Calculated properties

## the gas-phase protolysis RuOF4 + (CH3)2NNH2 → RuO(CH3N(CH3)NH)F3 + HF
ωB97M-V//ωB97X-D3(BJ) results
remark: this method missed its lab check on transition metals' reaction enthalpies; spin-contaminated
enthalpy change of the reaction at 298 K: -152.3 kJ/mol
Gibbs free energy of reaction at 100 °C and 1 bar: -149.0 kJ/mol
Gibbs free energy of reaction at 200 °C and 1 bar: -147.9 kJ/mol
Gibbs free energy of reaction at 300 °C and 1 bar: -146.9 kJ/mol
Gibbs free energy of reaction at 400 °C and 1 bar: -146.0 kJ/mol

## gas-phase ligand exchange Hf(N(CH3)2)3Cp + SiH2Cl2 → Hf(N(CH3)2)2CpCl + SiH2ClN(CH3)2
r²SCAN-D4//ωB97X-D3(BJ) results
remark: not checked against measurements
enthalpy change of the reaction at 298 K: -93.8 kJ/mol

## the gas-phase ligand exchange SiH(OCH3)3 + BH3 → SiH2(OCH3)2 + BH2OCH3
PW6B95-D3(BJ)//ωB97X-D3(BJ) results
remark: not checked against measurements
enthalpy change of the reaction at 298 K: -42.0 kJ/mol

## MoOF4 + SiCl4 → MoOClF3 + SiCl3F (gas-phase ligand exchange)
PBE0-D3(BJ)//ωB97X-D3(BJ) results
remark: not checked against measurements
enthalpy change of the reaction at 298 K: -30.9 kJ/mol